Computed values

Formula  Symmetry  Case  Functional  Remark  Result
Si(111), with one OH on each top Si atom  -  reaction O-H* + AlMe3 → O-AlMe2* + CH4 (first ligand exchange), 1.15 nm² cell  HSE06-D3(BJ)//r²SCAN+rVV10  not checked against measurements; includes a rearrangement after desorption  desorption energy of the gas-phase product -0.17 eV
Ge(111), with one H on each top Ge atom  -  etch step (*Ge)GeCl3 → *GeCl + GeCl2(g) (GeCl2 leaving), 1.25 nm² cell  r²SCAN+rVV10  -  Δμ per cell along the outward normal (final minus initial surface, any gaseous product removed) 0.24 e Å
dissociation of adsorbed RuCl2(CO)3 to adsorbed RuCl2(CO)2 and CO on the Ru(0001) surface with CH3 preadsorbed at a coverage of 3.9 nm⁻²  -  1.02 nm² cell  rev-vdW-DF2  this method missed its lab check on clean surfaces' barriers; it may split as it lands  Ea from the adsorbed reactant 0.26 eV
wurtzite GaN  P63mc  complex of Ca at the Ga position and S at the N position, in its lowest form at each charge  HSE06  not checked against measurements  formation energy change ΔE_form of the defect in charge state 0 for a -1.5% hydrostatic change in cell volume 421 meV; formation energy change ΔE_form of the defect in charge state 0 for a +1.5% hydrostatic change in cell volume -411 meV; ΔE_form (-2% biaxial strain, (001) plane, q = 0) 1071 meV; ΔE_form (+2% biaxial strain, (001) plane, q = 0) -1044 meV; formation enthalpy change of the defect in charge state 0 with uniaxial loading along [100] to -1% strain, preferred orientation 176 meV; formation enthalpy change of the defect in charge state 0 with uniaxial loading along [100] to +1% strain, preferred orientation -183 meV
fluorinated monoclinic HfO2(-111), with 18.3 F per nm², after adding 6.1 HF per nm²  -  one impact of a neutral 25 eV Ar atom, incident along the normal, on a line that passes 1.12 Å from H 2.2 Å below the top and 0.58 Å from O 2.9 Å below the top, slab at 0 K  r²SCAN molecular dynamics  not checked against measurements; the total energy wasn't well conserved; one trajectory, not a mean  kinetic energy Ek of Ar after scattering from the surface 1.76 eV; fraction of incident energy retained by the reflected Ar 7.0 %
bare Al(111)  -  ordered monolayer of the thiol C11H24S (R-SH → RS* + ½ H2, R = undecyl), 4.15 molecules per nm², 2 per cell  rev-vdW-DF2  not checked against measurements  bare-substrate work function 4.23 eV
Cl atom elimination from Zn(SiCl3)Cl upon gas-phase electron capture to leave the Zn(SiCl3)⁻ anion  -  -  CCSD(T)//ωB97X-D3(BJ)  not checked against measurements  reaction threshold energy from thermochemistry at 0 K 2.11 eV
an O vacancy holding one H in amorphous In-W oxide (In:W = 14:1)  -  mean over sites  HISS  a learned potential made the glass; not checked against measurements; only 6 of 12 sites gave a value  reaction energy per H atom for vacancy filling by H2 gas (negative if favourable), vacancy charge +2 empty and +1 filled, EF at the conduction band minimum -0.10 eV